DFT results

cubic RhSi(100)/cubic AlSb(110) interface
functional: r²SCAN+rVV10
remark: this method failed a lab check: work of separation
ideal work of separation: 1.31 J m⁻²

BiI3/GaGeTe van der Waals heterostructure
functional: r²SCAN+rVV10
interfacial binding energy (E_b): 10.4 meV/Å²
interlayer spacing: 3.85 Å
interfacial dipole step ΔV: 0.00137 eV

orthorhombic PtSi(100)/hexagonal Ru(0001) interface
functional: r²SCAN+rVV10
ideal work of separation: 4.13 J m⁻²
shortest film–substrate distance: 2.26 Å
contact potential difference (CPD): -0.0246 eV

Rh(001)/CeO2(110)
functional: r²SCAN+rVV10
remark: this method failed a lab check: a work of adhesion's change between two substrates
ideal work of separation: 2.01 J m⁻²
min(W_sep, 2γ_metal): 2.01 J m⁻²
wetting angle θ: 110 degrees

cubic PdCu3(100)/orthorhombic SrH2(100) interface
functional: r²SCAN+rVV10
remark: this method failed a lab check: work of separation
ideal work of separation: 1.89 J m⁻²

film of tetragonal MoO2(100) on trirutile MgTa2O6(101)
functional: r²SCAN+rVV10 with HSE06 band edges
remark: this method failed a lab check: a barrier's change between two metals on one substrate
electron injection barrier: 1.67 eV
hole injection barrier: 2.77 eV

P63/mmc Cd(0001) on P42/mnm ZnSb2O6(101)
functional: r²SCAN+rVV10 with HSE06 band edges
remark: this method failed a lab check: a barrier's change between two metals on one substrate
electron injection barrier: -0.245 eV
hole injection barrier: 3.06 eV

monoclinic LaNbO4(22-1) deposited on monoclinic In2Ge2O7(110)
functional: r²SCAN+rVV10 with HSE06 band edges
barrier height for holes going from the film to the substrate: 0.797 eV
barrier height for electrons going from the substrate to the film: 2.18 eV

C2/c SnNb2O6(100) on Cmcm Ta3N5(001)
functional: r²SCAN+rVV10 with HSE06 band edges
barrier height for holes going from the film to the substrate: -0.302 eV
barrier height for electrons going from the substrate to the film: -0.0565 eV

Pnma LaInO3(100) on P21/c Pb2O3(10-1)
functional: r²SCAN+rVV10
ideal work of separation: 1.91 J m⁻²
shortest film–substrate distance: 2.14 Å
interface dipole barrier: -0.235 eV

hexagonal Pd2Si(0001)/rhombohedral Bi2Te3(0001) interface
functional: r²SCAN+rVV10
remark: this method failed a lab check: work of separation
ideal work of separation: 0.886 J m⁻²

Fm-3m HfN(100) on Fm-3m K2O(111)
functional: r²SCAN+rVV10
remark: this method failed a lab check: work of separation
ideal work of separation: 0.329 J m⁻²

fcc Pt(111)/tetragonal PtS(101) interface
functional: r²SCAN+rVV10
remark: this method failed a lab check: work of separation
ideal work of separation: 2.25 J m⁻²

C15 LuIr2(100)/Ruddlesden-Popper Ca3Ti2O7(100) interface
functional: r²SCAN+rVV10
remark: this method failed a lab check: work of separation
ideal work of separation: 1.90 J m⁻²

orthorhombic ThSe2(100)/orthorhombic RuSb2(110) interface
functional: r²SCAN+rVV10
ideal work of separation: 1.10 J m⁻²
shortest film–substrate distance: 2.56 Å
interface dipole barrier: 1.11 eV

cubic PbS(100)/cubic SrZrO3(100) interface, fit 3
functional: r²SCAN+rVV10
ideal work of separation: 0.744 J m⁻²
shortest film–substrate distance: 2.51 Å
interface dipole barrier: 0.491 eV

LaOI/Sb2Te3 van der Waals heterostructure
functional: r²SCAN+rVV10
interfacial binding energy (E_b): 11.5 meV/Å²
interlayer spacing: 3.77 Å
interfacial dipole step ΔV: -0.0720 eV

cubic Cu3NbSe4(110) deposited on cubic RbCl(100), fit 2
functional: r²SCAN+rVV10 with HSE06 band edges
barrier height for holes going from the film to the substrate: 2.76 eV
barrier height for electrons going from the substrate to the film: -1.38 eV

film of body-centered tetragonal In(001) on tetragonal AgIn5Se8(001)
functional: r²SCAN+rVV10 with HSE06 band edges
remark: this method failed a lab check: a barrier's change between two metals on one substrate
electron injection barrier: -0.172 eV
hole injection barrier: 1.35 eV

monoclinic NbTe2(20-1)/cubic CdTe(110) interface
functional: r²SCAN+rVV10
shortest film–substrate distance: 3.53 Å
interface dipole barrier: 0.223 eV

Cmcm V2B3(010) on Fm-3m Cu(110), fit 4
functional: r²SCAN+rVV10
ideal work of separation: 3.85 J m⁻²
shortest film–substrate distance: 2.11 Å
contact potential difference (CPD): -0.404 eV

In0.25Ga0.75As/Al0.125Ga0.875As0.25P0.75 on GaAs(001)
functional: HSE06 + spin-orbit coupling
barrier height for electrons going from the first layer to the second layer: 0.354 eV
barrier height for holes going from the first layer to the second layer: 0.384 eV
calculated energy gap of the first layer: 0.950 eV
calculated energy gap of the second layer: 1.69 eV

half-Heusler YPtSb(110)/trigonal HfS2(0001) interface
functional: r²SCAN+rVV10
ideal work of separation: 0.755 J m⁻²
shortest film–substrate distance: 2.56 Å
interface dipole barrier: -1.28 eV

Pm-3n W(100) on I-42m Zr3GeO8(001)
functional: r²SCAN+rVV10
shortest film–substrate distance: 2.08 Å
interface dipole barrier: 1.03 eV